Calculated properties

We ran PBE on monoclinic CsGeBr2Cl (space group No. 8) and found that its energy of mixing from CsGeCl3 and CsGeBr3 in the R3m structure is 1.006 meV/atom.